hybrid DFT (HSE06) gives Zr4Co3RuSi4 in #2 a density of states within about 0.4 eV of the Fermi energy of 0.366 states/eV per atom.